Relaxed structures from a DFT study of interstitial O near the interface of amorphous HfO2 on amorphous In2O3

They can include metastable forms and reference structures, such as a clean host or a free molecule. Learned potentials proposed many of the starting structures, and made any amorphous part.

A periodic cell (Hf40In52O159), relaxed in r2SCAN:
251
Lattice="11 0 0 0 11 0 0 0 26.2338" pbc="T T T"
O 10.888 9.448 0.044
Hf 7.757 8.091 0.21
O 0.081 4.518 0.32
Hf 5.706 5.377 0.325
O 9.556 7.108 0.268
O 5.88 9.44 0.279
In 1.891 5.675 0.474
O 4.005 6.361 0.499
O 1.063 0.747 0.643
In 9.836 0.199 0.698
O 7.701 0.903 0.796
O 2.747 3.66 1.019
O 2.865 9.58 1.201
In 5.722 0.303 1.44
In 4.413 8.19 1.425
In 0.779 2.905 1.463
O 3.778 1.236 1.627
O 6.566 7.111 1.63
O 8.682 9.332 1.665
O 9.907 1.983 1.917
In 10.744 8.255 1.918
O 1.534 7.148 2.035
In 7.911 2.846 2.095
O 5.622 4.538 2.123
In 2.135 0.108 2.495
O 6.088 1.97 2.7
In 4.19 3.035 2.732
O 0.977 4.679 2.911
O 8.25 4.694 3.081
O 0.227 10.104 3.075
O 5.632 10.092 3.241
O 1.373 1.912 3.327
In 7.528 9.154 3.349
O 4.312 7.401 3.405
In 6.472 5.914 3.481
In 10.151 5.299 3.673
In 2.367 6.375 3.768
O 10.04 7.421 3.757
In 10.284 1.416 3.947
O 8.244 1.962 4.123
O 3.491 4.479 4.185
O 7.181 7.549 4.506
O 2.693 10.512 4.525
In 6.332 0.905 4.613
O 4.327 1.969 4.679
In 1.565 3.571 4.696
O 10.421 3.384 4.81
In 4.252 8.993 4.841
O 7.908 10.404 4.949
In 0.802 9.541 5.054
O 2.254 7.988 5.241
O 6.402 4.982 5.434
In 8.283 3.554 5.538
O 1.241 5.559 5.56
O 10.724 0.427 5.699
O 9.22 5.461 5.71
In 8.96 7.488 5.682
In 4.792 3.68 5.842
In 3.202 0.828 6.16
O 6.673 2.361 6.243
O 5.107 10.653 6.162
O 1.833 2.525 6.468
O 10.373 8.858 6.481
O 4.615 7.885 6.639
In 8.999 10.517 6.678
In 2.609 6.696 6.981
In 10.742 4.905 7.062
O 4.165 5.168 7.239
In 6.008 6.311 7.167
O 7.575 7.873 7.202
O 9.605 3.062 7.426
In 0.321 1.558 7.546
O 4.205 2.301 7.491
O 1.881 10.857 7.61
In 5.999 1.34 7.908
In 5.726 9.301 7.883
O 1.571 5.007 8.131
O 7.405 10.744 8.076
O 10.085 6.467 8.311
O 10.126 0.075 8.404
In 2.953 3.581 8.552
O 7.27 5.12 8.59
O 1.703 7.675 8.566
In 0.369 9.238 8.599
O 4.704 10.912 9.014
In 8.265 7.145 9.102
O 5.927 7.61 9.115
In 8.677 3.468 9.336
O 1.503 2.13 9.37
In 2.661 0.307 9.601
O 6.607 2.358 9.634
In 0.715 6.054 9.726
O 9.552 8.842 9.697
O 10.461 4.323 9.901
In 8.621 10.788 9.997
O 4.029 4.18 10.184
In 6.021 4.473 10.188
O 1.343 9.958 10.443
O 9.311 1.793 10.621
O 6.687 9.993 10.834
In 5.582 0.781 10.887
In 0.344 2.878 11.08
O 7.899 7.293 11.188
O 3.56 7.437 11.241
In 5.676 7.99 11.17
O 3.603 1.089 11.336
O 7.832 4.272 11.28
O 0.443 7.172 11.447
O 1.634 4.762 11.494
O 5.719 5.881 11.746
In 9.668 8.268 11.825
In 3.627 5.423 11.946
In 1.99 8.601 11.887
O 9.041 10.29 12.054
In 8.266 2.595 12.406
O 6.719 1.189 12.538
O 0.964 1.617 12.754
O 10.209 3.69 12.82
In 7.647 5.855 12.772
In 0.19 5.529 12.945
In 3.054 2.199 13.023
O 4.406 3.712 13.108
O 5.844 8.694 13.177
In 7.206 10.264 13.243
O 0.219 9.065 13.326
O 9.469 6.801 13.401
In 10.447 10.989 13.385
O 3.134 9.093 13.554
O 9.243 1.597 14.001
O 7.18 3.58 14.128
O 3.968 6.129 14.116
O 1.529 4.037 14.211
O 3.655 1.024 14.61
Hf 0.111 2.699 14.581
O 6.647 6.123 14.592
O 0.763 6.532 14.706
Hf 4.554 8.144 14.717
O 8.778 9.417 14.656
Hf 5.36 4.394 14.781
In 2.249 10.439 14.848
O 0.502 0.582 15.149
O 6.848 0.387 15.208
Hf 10.475 8.108 15.168
Hf 2.407 5.608 15.462
Hf 7.897 2.266 15.575
O 9.647 3.703 15.569
O 6.235 8.538 15.844
O 1.247 8.871 15.788
O 3.56 3.941 15.879
O 3.905 9.789 16.054
Hf 4.9 0.622 16.235
O 5.872 2.659 16.238
O 9.17 6.595 16.221
O 3.362 7.247 16.284
Hf 7.107 6.899 16.486
Hf 8.07 10.128 16.488
O 9.101 0.897 16.553
O 0.838 2.523 16.582
O 5.679 5.394 16.701
O 10.044 9.463 16.864
Hf 9.374 4.806 17.206
O 1.686 5.159 17.286
Hf 0.033 0.794 17.352
O 8.034 3.278 17.409
O 3.532 1.249 17.533
Hf 2.319 8.498 17.488
Hf 2.545 3.24 17.562
O 7.914 8.418 17.747
O 6.184 10.742 17.654
Hf 6.23 4.011 17.965
O 0.533 7.521 18.02
O 1.355 10.406 18.005
O 7.655 5.62 18.234
O 4.36 3.566 18.5
O 10.564 4.585 18.735
Hf 9.958 8.676 18.806
O 8.562 10.425 18.786
O 1.455 1.793 18.922
O 3.429 9.426 18.934
O 10.029 1.662 18.969
O 5.903 7.682 19.113
Hf 6.7 9.556 19.133
O 2.934 6.96 19.18
Hf 1.226 5.953 19.284
Hf 2.818 0.316 19.358
O 2.142 4.066 19.54
O 8.978 7.295 19.905
Hf 0.173 3.063 19.988
O 4.489 1.386 20.142
O 6.151 4.397 20.097
Hf 7.126 6.363 20.195
O 10.533 9.959 20.297
Hf 4.164 8.032 20.402
Hf 9.086 0.574 20.46
Hf 4.14 3.47 20.489
O 0.428 7.486 20.57
O 5.172 9.837 20.587
O 7.336 1.754 20.768
O 7.471 10.224 21.026
O 0.276 4.97 21.153
O 2.682 2.149 21.273
O 8.46 5.082 21.254
O 1.986 10.735 21.256
O 9.852 2.391 21.398
O 5.467 6.793 21.401
Hf 5.782 0.567 21.543
Hf 0.875 9.1 21.735
O 1.362 2.581 21.77
Hf 9.883 6.547 21.791
Hf 7.375 3.505 21.858
O 3.244 4.686 21.912
O 2.808 8.102 21.938
O 7.833 7.525 22.048
O 5.322 2.805 22.182
O 9.385 0.094 22.47
O 10.038 8.513 22.659
O 4.318 0.064 22.841
Hf 1.353 4.546 22.947
Hf 8.122 9.527 22.906
Hf 2.49 0.968 23.008
O 6.414 4.824 23.134
O 0.752 6.556 23.119
Hf 6.389 6.85 23.333
Hf 10.148 1.748 23.405
O 6.858 0.298 23.584
O 8.192 2.815 23.556
Hf 4.419 4.349 23.57
O 6.185 8.865 23.618
O 4.505 6.431 23.847
O 1.214 9.122 23.81
O 0.759 0.71 23.887
O 2.977 2.785 23.887
O 10.843 3.639 23.879
O 9.374 6.238 23.907
Hf 2.661 7.349 23.91
O 2.5 5.252 24.477
Hf 5.067 10.29 24.586
Hf 10.515 7.865 24.678
O 8.637 8.988 24.825
O 3.593 8.872 24.913
O 3.118 0.349 24.988
O 9.312 1.157 25.135
Hf 7.388 1.795 25.155
In 9.456 4.699 25.304
O 6.888 6.565 25.354
O 5.028 3.84 25.468
O 5.475 1.109 25.628
O 1.362 7.434 25.58
Hf 1.834 9.947 25.699
In 3.553 2.221 25.913
O 7.81 3.669 26.223

A periodic cell (Hf40In52O159, charge -1, net moment 1 μB), relaxed in r2SCAN:
251
Lattice="11 0 0 0 11 0 0 0 26.2338" pbc="T T T"
O 10.887 9.519 0.016
Hf 7.736 8.155 0.222
Hf 5.57 5.519 0.341
O 9.541 7.193 0.291
O 5.837 9.486 0.272
O 10.987 4.585 0.392
In 9.851 0.26 0.62
O 1.079 0.855 0.577
In 1.8 5.717 0.564
O 3.881 6.479 0.562
O 7.751 0.88 0.755
O 2.733 3.697 1.016
O 2.781 9.683 1.127
In 5.748 0.358 1.399
In 0.773 2.931 1.412
In 4.325 8.324 1.418
O 3.793 1.28 1.618
O 6.518 7.217 1.674
O 8.67 9.368 1.682
O 9.922 2.005 1.89
In 10.718 8.348 1.897
In 7.94 2.865 2.035
O 5.581 4.631 2.119
O 1.488 7.25 2.093
In 2.128 0.164 2.452
O 6.107 2.038 2.648
In 4.193 3.088 2.704
O 1.01 4.759 2.898
O 8.245 4.695 3.105
O 0.205 10.199 3.088
O 5.634 10.173 3.233
O 1.38 1.963 3.298
In 7.489 9.163 3.335
O 4.254 7.513 3.396
In 6.49 5.949 3.465
In 10.158 5.352 3.62
O 9.992 7.467 3.734
In 2.365 6.447 3.784
In 10.303 1.416 3.906
O 8.263 1.957 4.079
O 3.497 4.526 4.187
O 7.135 7.582 4.533
O 2.694 10.558 4.498
In 6.349 0.941 4.559
O 4.347 2.007 4.647
In 1.568 3.614 4.667
O 10.425 3.418 4.754
In 4.247 9.048 4.853
O 7.896 10.403 4.955
In 0.81 9.598 5.054
O 2.246 8.044 5.288
O 6.408 5.013 5.423
In 8.298 3.589 5.456
O 1.256 5.594 5.565
O 10.72 0.469 5.697
O 9.233 5.498 5.686
In 8.95 7.527 5.654
In 4.797 3.715 5.818
In 3.208 0.872 6.123
O 6.699 2.392 6.196
O 5.117 10.694 6.156
O 1.837 2.555 6.441
O 10.376 8.883 6.475
O 4.628 7.912 6.638
In 9.004 10.549 6.666
In 10.75 4.935 7.032
In 2.62 6.716 6.99
In 6.022 6.33 7.15
O 4.178 5.191 7.245
O 7.59 7.888 7.207
O 9.636 3.089 7.411
In 0.331 1.582 7.531
O 4.219 2.33 7.462
O 1.891 10.875 7.569
In 6.014 1.348 7.838
In 5.749 9.311 7.873
O 1.573 5.005 8.13
O 7.42 10.758 8.085
O 10.092 6.456 8.332
O 10.141 0.085 8.398
In 2.964 3.587 8.545
O 7.283 5.136 8.589
O 1.701 7.671 8.576
In 0.364 9.233 8.575
O 4.716 10.926 8.968
In 8.271 7.147 9.101
O 5.934 7.615 9.11
In 8.698 3.476 9.321
O 1.515 2.131 9.356
In 2.666 0.301 9.562
O 6.623 2.373 9.569
In 0.724 6.033 9.733
O 9.555 8.847 9.697
O 10.471 4.313 9.948
In 8.645 10.797 10.001
O 4.038 4.15 10.196
In 6.027 4.468 10.165
O 1.362 9.943 10.403
O 9.313 1.798 10.611
In 5.596 0.799 10.803
O 6.659 9.975 10.837
In 0.356 2.849 11.098
O 7.911 7.286 11.193
O 3.546 7.412 11.247
In 5.653 7.974 11.16
O 3.623 1.058 11.293
O 7.828 4.256 11.278
O 1.66 4.749 11.512
O 0.441 7.146 11.451
O 5.723 5.873 11.731
In 9.675 8.264 11.82
In 1.976 8.598 11.867
In 3.643 5.406 11.972
O 9.008 10.284 12.059
In 8.277 2.58 12.408
O 6.701 1.206 12.467
In 7.661 5.837 12.748
O 1.037 1.673 12.763
O 10.209 3.689 12.851
In 3.091 2.177 12.971
In 0.231 5.507 12.964
O 4.428 3.696 13.12
O 5.807 8.646 13.178
In 7.116 10.258 13.163
O 0.197 9.017 13.3
O 9.488 6.776 13.418
O 3.114 9.065 13.548
In 10.231 10.819 13.644
O 9.256 1.602 14.005
O 7.193 3.483 14.154
O 1.536 4.051 14.248
O 3.981 6.097 14.173
O 3.666 1 14.576
Hf 0.148 2.669 14.558
O 6.709 6.008 14.589
O 8.767 9.373 14.607
Hf 4.518 8.11 14.736
Hf 5.387 4.316 14.809
O 0.788 6.476 14.761
In 2.235 10.443 14.799
O 6.876 0.345 15.113
O 0.504 0.567 15.144
Hf 10.445 7.983 15.145
Hf 2.434 5.525 15.538
Hf 7.933 2.212 15.609
O 9.68 3.61 15.657
O 1.184 8.869 15.723
O 6.227 8.44 15.808
O 3.585 3.865 15.92
O 3.866 9.768 16.065
Hf 4.922 0.632 16.186
O 5.887 2.61 16.239
O 9.208 6.503 16.271
O 3.339 7.221 16.342
O 9.133 0.784 16.53
Hf 7.142 6.814 16.463
Hf 8.04 10.05 16.469
O 0.927 2.486 16.562
O 5.683 5.355 16.718
O 9.974 9.255 16.834
Hf 9.393 4.706 17.307
Hf 0.085 0.852 17.404
O 1.762 5.083 17.384
Hf 2.239 8.546 17.394
O 8.015 3.216 17.466
O 6.254 10.732 17.468
O 3.651 1.177 17.607
Hf 2.571 3.152 17.656
O 7.795 8.353 17.779
O 1.459 10.431 17.897
Hf 6.235 3.987 18.018
O 0.648 7.49 18.132
O 7.643 5.602 18.256
O 4.399 3.441 18.57
O 10.627 4.461 18.785
Hf 9.875 8.588 18.775
O 8.502 10.365 18.797
O 1.503 1.7 18.919
O 10.003 1.677 18.917
Hf 6.572 9.68 19.128
O 3.167 9.056 19.188
Hf 2.924 0.165 19.36
Hf 1.193 5.828 19.389
O 5.824 7.847 19.382
O 2.14 3.912 19.649
O 3.144 6.28 19.587
O 9.066 7.161 19.895
O 4.96 10.741 19.875
O 6.123 4.476 20.092
Hf 0.289 2.893 20.195
Hf 7.135 6.4 20.231
O 10.459 9.806 20.246
Hf 9.052 0.584 20.403
Hf 4.08 3.687 20.548
Hf 4.023 7.681 20.518
O 7.24 1.78 20.618
O 0.534 7.41 20.675
O 3.684 1.707 20.764
O 7.142 10.199 21.051
O 10.93 1.034 21.18
O 0.284 4.938 21.197
O 1.984 10.723 21.206
O 8.413 5.146 21.308
O 9.537 2.664 21.367
Hf 5.637 0.777 21.509
O 5.477 6.666 21.528
Hf 0.851 9.096 21.733
Hf 7.459 3.479 21.84
Hf 9.898 6.54 21.842
O 1.341 2.683 22.033
O 3.239 4.774 22.023
O 7.803 7.579 21.992
O 5.377 2.854 22.147
O 2.798 8.07 22.065
O 9.104 0.162 22.46
O 10.009 8.54 22.646
O 4.265 10.941 22.725
Hf 2.508 1.112 22.819
Hf 8.002 9.555 22.886
Hf 1.33 4.494 23.043
Hf 10.259 1.73 23.22
O 6.469 4.786 23.219
O 0.64 6.5 23.238
Hf 6.499 6.801 23.396
O 8.214 2.804 23.545
O 6.738 0.318 23.551
Hf 4.468 4.398 23.642
O 6.137 8.825 23.652
O 0.858 0.619 23.816
O 1.161 9.053 23.825
O 3.102 2.808 23.882
O 9.212 6.273 23.908
O 10.779 3.617 23.986
O 4.583 6.44 24.02
Hf 2.645 7.325 24.024
Hf 5.031 10.332 24.539
O 2.505 5.244 24.552
Hf 10.478 7.875 24.686
O 8.577 9.008 24.805
O 3.162 0.43 24.885
O 3.532 8.918 24.933
O 9.389 1.11 25.006
Hf 7.463 1.744 25.091
In 9.412 4.668 25.264
O 6.906 6.569 25.443
O 5.503 1.145 25.617
O 5.01 3.91 25.553
O 1.291 7.405 25.622
Hf 1.796 10.096 25.554
In 3.578 2.248 25.906
O 7.864 3.577 26.199

A periodic cell (Hf40In52O159, net moment 2 μB), relaxed in r2SCAN:
251
Lattice="11 0 0 0 11 0 0 0 26.2338" pbc="T T T"
O 10.88 9.505 0.019
Hf 7.719 8.144 0.227
Hf 5.546 5.521 0.336
O 9.526 7.174 0.285
O 5.831 9.485 0.262
O 10.985 4.574 0.391
O 3.86 6.488 0.536
In 9.844 0.248 0.637
O 1.072 0.848 0.582
In 1.785 5.713 0.602
O 7.748 0.867 0.753
O 2.725 3.697 1.01
O 2.781 9.694 1.123
In 5.742 0.358 1.402
In 0.766 2.923 1.415
In 4.31 8.32 1.433
O 3.789 1.284 1.614
O 6.48 7.211 1.655
O 8.657 9.345 1.685
O 9.91 2.001 1.896
In 10.71 8.345 1.911
In 7.935 2.876 2.043
O 5.565 4.631 2.109
O 1.496 7.27 2.097
In 2.123 0.165 2.462
O 6.105 2.037 2.645
In 4.189 3.086 2.711
O 1.007 4.77 2.889
O 8.25 4.733 3.033
O 0.19 10.206 3.077
O 5.618 10.176 3.231
O 1.373 1.968 3.295
In 7.476 9.18 3.347
O 4.241 7.517 3.406
In 6.495 5.943 3.458
In 10.147 5.349 3.62
In 2.353 6.455 3.799
O 10.021 7.469 3.755
In 10.289 1.433 3.917
O 8.249 1.997 4.095
O 3.494 4.524 4.186
O 7.15 7.577 4.516
O 2.672 10.566 4.507
In 6.336 0.955 4.573
O 4.344 2.004 4.654
In 1.568 3.618 4.664
O 10.425 3.429 4.76
In 4.225 9.054 4.865
O 7.883 10.433 4.95
In 0.784 9.595 5.044
O 2.231 8.055 5.295
O 6.409 5.006 5.417
In 8.292 3.582 5.511
O 1.26 5.598 5.564
O 10.706 0.474 5.698
O 9.22 5.493 5.676
In 8.951 7.523 5.663
In 4.791 3.716 5.825
In 3.193 0.874 6.139
O 6.686 2.384 6.228
O 5.088 10.687 6.172
O 1.826 2.56 6.441
O 10.36 8.898 6.478
O 4.611 7.91 6.646
In 8.984 10.555 6.669
In 10.749 4.942 7.018
In 2.616 6.732 6.998
In 6.015 6.335 7.149
O 4.171 5.196 7.242
O 7.574 7.891 7.196
O 9.625 3.102 7.419
In 0.32 1.589 7.532
O 4.204 2.333 7.472
O 1.875 10.892 7.607
In 5.994 1.358 7.882
In 5.718 9.322 7.886
O 1.563 5.023 8.13
O 7.396 10.758 8.085
O 10.079 6.471 8.298
O 10.116 0.106 8.4
In 2.958 3.608 8.544
O 7.277 5.141 8.589
O 1.694 7.699 8.582
In 0.367 9.273 8.579
O 4.698 10.941 9.017
In 8.264 7.162 9.09
O 5.933 7.63 9.116
In 8.687 3.486 9.33
O 1.498 2.16 9.359
In 2.652 0.338 9.602
O 6.618 2.373 9.608
In 0.699 6.067 9.71
O 9.556 8.856 9.69
O 10.443 4.36 9.96
In 8.616 10.802 9.993
O 4.036 4.182 10.185
In 6.027 4.477 10.173
O 1.338 9.978 10.443
O 9.322 1.804 10.623
In 5.571 0.805 10.87
O 6.67 9.993 10.851
In 0.344 2.884 11.078
O 7.915 7.299 11.186
In 5.669 7.992 11.17
O 3.592 1.121 11.338
O 7.829 4.261 11.288
O 3.56 7.425 11.251
O 0.454 7.154 11.445
O 1.66 4.735 11.516
O 5.728 5.887 11.735
In 9.683 8.268 11.809
In 1.992 8.601 11.866
In 3.647 5.414 11.959
O 9.039 10.29 12.049
In 8.274 2.586 12.418
O 6.726 1.19 12.501
O 0.955 1.6 12.73
In 7.667 5.852 12.741
O 10.222 3.688 12.86
In 0.224 5.512 12.94
In 3.035 2.236 13.032
O 4.445 3.702 13.113
O 5.824 8.667 13.191
In 7.193 10.247 13.2
O 0.205 9.049 13.29
In 10.492 10.998 13.319
O 9.497 6.789 13.403
O 3.116 9.075 13.556
O 9.27 1.576 14.002
O 7.206 3.504 14.155
O 1.595 3.955 14.21
O 3.976 6.096 14.162
O 3.648 1.017 14.593
Hf 0.122 2.671 14.588
O 6.713 6.031 14.579
O 8.732 9.298 14.648
O 0.779 6.448 14.736
Hf 4.526 8.107 14.723
Hf 5.395 4.331 14.797
In 2.245 10.433 14.838
O 6.89 0.359 15.125
O 0.503 0.557 15.127
Hf 10.435 8.033 15.115
Hf 2.43 5.526 15.516
Hf 7.939 2.22 15.6
O 9.681 3.644 15.646
O 1.197 8.831 15.725
O 6.189 8.437 15.844
O 3.59 3.876 15.922
O 3.879 9.767 16.07
Hf 4.947 0.626 16.163
O 5.896 2.617 16.234
O 9.231 6.537 16.272
O 3.338 7.201 16.338
Hf 7.152 6.836 16.444
Hf 8.074 10.072 16.454
O 9.134 0.825 16.56
O 0.902 2.474 16.574
O 5.696 5.367 16.705
O 10.03 9.351 16.867
Hf 9.396 4.736 17.297
Hf 0.089 0.798 17.375
O 1.74 5.079 17.37
Hf 2.247 8.515 17.4
O 8.028 3.237 17.459
O 6.268 10.736 17.467
O 3.684 1.179 17.605
Hf 2.565 3.159 17.636
O 7.836 8.379 17.765
O 1.517 10.428 17.852
Hf 6.236 3.993 17.997
O 7.646 5.619 18.247
O 0.641 7.493 18.154
O 4.394 3.449 18.555
O 10.614 4.435 18.787
Hf 9.879 8.613 18.777
O 8.505 10.381 18.831
O 1.516 1.687 18.899
O 10.044 1.605 18.968
Hf 6.584 9.681 19.114
O 3.174 9.063 19.196
Hf 2.968 0.18 19.294
Hf 1.188 5.813 19.386
O 5.833 7.848 19.377
O 2.128 3.897 19.642
O 3.128 6.29 19.579
O 9.058 7.184 19.898
O 4.976 10.744 19.874
O 6.133 4.461 20.079
Hf 0.266 2.873 20.151
Hf 7.132 6.394 20.216
O 10.505 9.841 20.26
Hf 9.006 0.603 20.428
Hf 4.092 3.662 20.531
Hf 4.026 7.678 20.515
O 7.232 1.768 20.599
O 0.518 7.387 20.687
O 3.668 1.694 20.772
O 7.162 10.209 21.054
O 0.243 0.873 21.223
O 0.28 4.907 21.193
O 2.015 10.693 21.225
O 8.417 5.135 21.292
O 9.548 2.57 21.35
Hf 5.635 0.765 21.521
O 5.471 6.645 21.515
Hf 7.476 3.466 21.828
Hf 9.882 6.523 21.84
Hf 0.838 9.049 21.752
O 1.221 2.57 22.042
O 3.202 4.71 22
O 7.797 7.574 21.992
O 5.385 2.835 22.137
O 2.79 8.063 22.065
O 9.185 0.137 22.427
O 10.003 8.521 22.647
O 4.259 10.912 22.726
Hf 2.528 1.081 22.88
Hf 8.006 9.542 22.886
Hf 1.309 4.496 23.041
O 6.469 4.769 23.204
O 0.634 6.476 23.229
Hf 10.264 1.727 23.253
Hf 6.502 6.783 23.391
O 6.754 0.303 23.531
O 8.223 2.77 23.526
Hf 4.459 4.394 23.624
O 6.142 8.812 23.645
O 1.151 9.037 23.835
O 0.871 0.608 23.885
O 3.067 2.803 23.86
O 9.199 6.265 23.903
O 10.765 3.62 23.987
O 4.578 6.43 23.997
Hf 2.641 7.319 24.041
O 2.504 5.234 24.521
Hf 5.044 10.308 24.554
Hf 10.466 7.866 24.7
O 8.571 9 24.805
O 3.181 0.43 24.893
O 3.524 8.92 24.93
O 9.391 1.099 25.011
Hf 7.464 1.747 25.101
In 9.405 4.689 25.288
O 6.896 6.555 25.436
O 4.992 3.906 25.529
O 5.51 1.141 25.604
O 1.274 7.369 25.619
Hf 1.781 10.11 25.562
In 3.581 2.254 25.91
O 7.861 3.563 26.186

A periodic cell (Hf40In52O159), relaxed in r2SCAN:
251
Lattice="11 0 0 0 11 0 0 0 26.2338" pbc="T T T"
O 10.807 9.488 0.003
Hf 5.435 5.47 0.172
Hf 7.712 8.046 0.227
O 5.825 9.405 0.232
O 9.52 7.138 0.302
O 10.848 4.564 0.543
In 9.761 0.223 0.598
O 1.04 0.789 0.576
In 1.702 5.683 0.608
O 3.787 6.446 0.552
O 7.663 0.88 0.666
O 2.691 3.622 1.015
O 2.767 9.621 1.145
In 5.721 0.308 1.367
In 0.727 2.859 1.392
In 4.309 8.256 1.426
O 3.77 1.212 1.618
O 6.423 7.105 1.553
O 8.597 9.337 1.648
O 9.857 1.945 1.871
In 10.681 8.335 1.9
In 7.875 2.835 1.983
O 5.507 4.583 1.977
O 1.447 7.24 2.104
In 2.092 0.123 2.454
O 6.066 1.992 2.633
In 4.164 3.054 2.679
O 1.005 4.755 2.904
O 8.159 4.646 3.106
O 0.161 10.165 3.084
O 5.59 10.127 3.205
O 1.328 1.93 3.282
In 7.468 9.174 3.343
In 6.354 5.92 3.385
O 4.258 7.44 3.406
In 10.101 5.314 3.532
O 9.953 7.426 3.699
In 2.331 6.415 3.785
In 10.252 1.399 3.903
O 8.213 1.931 4.057
O 3.481 4.492 4.166
O 7.112 7.532 4.442
O 2.658 10.541 4.504
In 6.303 0.932 4.562
O 4.319 1.98 4.646
In 1.537 3.585 4.645
O 10.381 3.409 4.725
In 4.213 9.022 4.841
In 0.773 9.577 5.045
O 7.846 10.395 4.964
O 2.22 8.028 5.268
In 8.215 3.621 5.352
O 6.342 5.018 5.376
O 9.201 5.48 5.641
O 1.267 5.567 5.57
In 8.91 7.504 5.609
O 10.696 0.462 5.696
In 4.754 3.701 5.81
In 3.183 0.858 6.134
O 6.673 2.401 6.197
O 5.072 10.671 6.156
O 1.821 2.545 6.424
O 10.333 8.871 6.452
O 4.591 7.903 6.641
In 8.981 10.541 6.662
In 10.728 4.933 6.973
In 2.596 6.717 6.984
In 5.997 6.329 7.127
O 4.153 5.188 7.243
O 7.552 7.881 7.155
In 0.311 1.603 7.533
O 4.195 2.329 7.474
O 9.676 3.107 7.468
O 1.87 10.896 7.621
In 6.008 1.388 7.877
In 5.705 9.338 7.86
O 1.532 5.013 8.141
O 7.393 10.77 8.076
O 10.042 6.437 8.283
O 10.113 0.108 8.396
In 2.96 3.626 8.545
O 7.266 5.154 8.592
O 1.671 7.704 8.557
In 0.383 9.307 8.573
O 4.707 10.963 9.021
In 8.249 7.183 9.065
O 5.944 7.667 9.109
In 8.716 3.526 9.342
O 1.501 2.178 9.369
In 2.667 0.366 9.61
O 6.631 2.382 9.616
In 0.66 6.096 9.681
O 9.564 8.864 9.675
In 8.622 10.822 9.988
O 10.421 4.424 10.085
O 4.041 4.195 10.189
In 6.032 4.484 10.177
O 1.351 9.999 10.444
O 9.339 1.828 10.639
In 5.585 0.83 10.878
O 6.685 10.023 10.864
In 0.367 2.904 11.096
O 7.925 7.325 11.173
In 5.683 8.027 11.162
O 7.821 4.271 11.314
O 3.576 7.459 11.265
O 3.606 1.142 11.36
O 0.474 7.166 11.437
O 1.692 4.721 11.573
O 5.736 5.92 11.72
In 9.697 8.29 11.788
In 1.999 8.624 11.871
In 3.663 5.442 11.957
O 9.049 10.314 12.05
In 8.289 2.604 12.439
O 6.731 1.21 12.529
O 0.983 1.622 12.744
In 7.669 5.891 12.729
O 10.244 3.697 12.908
In 0.228 5.534 12.93
In 3.059 2.285 13.041
O 4.474 3.741 13.125
O 5.847 8.687 13.198
In 7.21 10.273 13.215
In 10.514 0.039 13.301
O 0.202 9.08 13.265
O 9.506 6.82 13.396
O 3.139 9.126 13.555
O 9.274 1.586 14.025
O 7.211 3.514 14.195
O 4.001 6.127 14.174
O 1.627 3.959 14.257
O 3.681 1.085 14.633
Hf 0.143 2.704 14.621
O 6.727 6.062 14.573
O 0.8 6.482 14.724
Hf 4.54 8.128 14.713
O 8.726 9.314 14.668
Hf 5.41 4.363 14.818
In 2.271 10.515 14.799
O 0.519 0.619 15.129
Hf 10.438 8.057 15.102
O 6.893 0.381 15.187
Hf 2.444 5.542 15.523
Hf 7.957 2.245 15.626
O 9.702 3.66 15.67
O 1.183 8.923 15.666
O 6.174 8.451 15.871
O 3.624 3.911 15.954
O 3.856 9.817 16.1
Hf 4.958 0.664 16.219
O 5.926 2.633 16.303
O 9.248 6.551 16.268
O 3.339 7.246 16.329
Hf 7.172 6.853 16.444
Hf 8.091 10.092 16.477
O 9.154 0.847 16.586
O 0.923 2.502 16.683
O 5.758 5.372 16.717
O 10.049 9.377 16.869
Hf 9.421 4.765 17.317
Hf 2.261 8.622 17.305
Hf 0.082 0.822 17.365
O 1.76 5.145 17.374
O 8.091 3.228 17.502
O 6.239 10.733 17.557
O 3.778 1.276 17.703
Hf 2.632 3.216 17.736
O 7.862 8.394 17.76
O 1.575 10.572 17.824
Hf 6.277 3.986 18.021
O 0.66 7.569 18.092
O 7.686 5.621 18.255
O 4.37 3.786 18.606
O 10.622 4.544 18.839
Hf 9.933 8.639 18.799
O 8.563 10.403 18.791
O 10.233 1.582 19.075
O 1.718 1.815 19.143
Hf 6.669 9.623 19.125
O 3.01 9.082 19.161
Hf 1.176 5.946 19.348
Hf 2.986 0.203 19.374
O 5.93 7.794 19.398
O 2.124 4.142 19.664
O 3.17 6.484 19.683
O 9.07 7.23 19.922
O 6.232 4.44 20.102
Hf 0.337 2.995 20.215
O 10.577 9.902 20.238
O 4.931 10.252 20.184
Hf 7.207 6.332 20.262
Hf 9.076 0.551 20.435
Hf 4.071 4.748 20.396
Hf 4.132 8.094 20.549
O 4.32 1.591 20.607
O 7.29 1.693 20.629
O 0.531 7.426 20.668
O 7.341 10.14 21.039
O 8.556 5.04 21.222
O 2.017 10.802 21.221
O 3.828 2.787 21.306
O 0.301 4.891 21.287
O 9.64 2.44 21.372
O 5.25 6.496 21.371
Hf 5.854 0.59 21.714
Hf 7.601 3.37 21.829
Hf 0.903 9.099 21.752
Hf 9.949 6.455 21.861
O 1.119 2.438 22.049
O 7.742 7.414 22.036
O 2.852 8.125 22.08
O 3.197 4.865 22.231
O 9.381 0.046 22.386
O 10.015 8.457 22.624
O 4.279 10.966 22.797
Hf 2.481 1.039 22.904
O 5.9 2.367 22.869
O 6.459 4.767 22.899
Hf 8.099 9.422 22.873
Hf 1.359 4.409 23.149
O 0.734 6.486 23.2
Hf 10.271 1.726 23.322
Hf 6.277 6.742 23.371
O 6.003 8.754 23.419
Hf 4.626 3.959 23.47
O 6.91 0.076 23.59
O 8.4 2.89 23.586
O 1.146 9.006 23.808
O 0.833 0.528 23.858
O 2.946 2.776 23.925
O 9.368 6.155 23.918
Hf 2.608 7.177 24.048
O 4.527 6.128 24.128
O 10.882 3.508 24.159
Hf 4.984 10.194 24.565
Hf 10.474 7.806 24.69
O 2.239 5.215 24.76
O 8.522 8.867 24.772
O 3.115 0.32 24.916
O 3.528 8.799 24.927
O 9.299 1.048 24.979
Hf 7.359 1.74 24.986
In 9.393 4.571 25.287
O 6.877 6.498 25.323
O 5.012 3.753 25.435
O 5.444 1.04 25.548
Hf 1.752 9.972 25.592
O 1.277 7.466 25.655
In 3.515 2.157 25.928
O 7.797 3.533 26.161
